First-principles data

At the mBEEF level, a neutral Pd vacancy in Ti2MoPd [Fm-3m] (32-atom cell) shows an electronic density of states near the Fermi level (within about 0.4 eV) of 0.590 states/eV per atom.
At the r2SCAN+rVV10 level, a neutral O interstitial in Sc2TeS [P63/mmc] (32-atom cell) shows an electronic density of states near the Fermi level (within about 0.4 eV) of 0.402 states/eV per atom.
According to HSE06 hybrid DFT, Zr$_{2}$Rh$_{2}$Ag [P4/mbm, tetragonal] has an electronic density of states near the Fermi level (within about 0.4 eV) of 0.505 states/eV per atom.
At the HSE12s level, the Ge$_\text{Si}$ defect (next to 2 Hf, 2 Mo and 2 Pt) in HfMoPt$_{4}$Si$_{6}$ [Pm, monoclinic] (on 1 of 12 sublattice sites) shows an electronic density of states near the Fermi level (within about 0.4 eV) of 0.228 states/eV per atom.
According to HSE06 hybrid DFT, Zn2WCu12 [C2/m] has an electronic density of states near the Fermi level (within about 0.4 eV) of 0.243 states/eV per atom, a spin polarisation near the Fermi level of -2.94 % and a largest single-site spin moment (m$_{max}$) of 1.418 μB.
According to TM, the neutral V$_\text{Y}$ defect (next to 2 Se and 4 Si) in Y$_{2}$SiSe [P4/mmm, tetragonal] (32-atom simulation cell) has an electronic density of states near the Fermi level (within about 0.4 eV) of 0.355 states/eV per atom.
According to r2SCAN meta-GGA, the neutral V$_\text{Au}$ defect (site 4 of 4) in Au$_{8}$In$_{3}$ [C2/m, monoclinic] (33-atom simulation cell) has an electronic density of states near the Fermi level (within about 0.4 eV) of 0.302 states/eV per atom.
At the HSE06 hybrid DFT level, the Al$_\text{As}$ defect in Ba$_{4}$AsSe$_{2}$ [Cmcm, orthorhombic] (Al doping level: 16.7%) shows an electronic density of states near the Fermi level (within about 0.4 eV) of 0.478 states/eV per atom.
At the GGA-PBEsol level, the Cr$_\text{V}$ defect in V$_{3}$Co [Pm$\bar{3}$n, cubic] (on 1 of 24 sublattice sites) shows an electronic density of states near the Fermi level (within about 0.4 eV) of 1.079 states/eV per atom.
According to HSE06+D3(BJ), the Lu$_\text{Ti}$ defect in 1T-titanium(IV) selenide (Lu doping level: 5.56%) has an electronic density of states near the Fermi level (within about 0.4 eV) of 0.115 states/eV per atom.
At the rev-vdW-DF2 level, Mn5Si3-type Y$_{5}$Si$_{3}$ shows an electronic density of states near the Fermi level (within about 0.4 eV) of 0.655 states/eV per atom.
At the HSE06 hybrid DFT level, the Mn$_\text{Ir}$ defect (11-fold site) in Ir$_{3}$Si$_{2}$ [P$\bar{3}$m1, trigonal] (on 1 of 18 sublattice sites) shows an electronic density of states near the Fermi level (within about 0.4 eV) of 0.151 states/eV per atom, a spin polarisation near the Fermi level of 1.35 %, a net magnetic moment of the simulation cell (spin only) of 3.125 μB and a largest single-site spin moment (m$_{max}$) of 3.707 μB.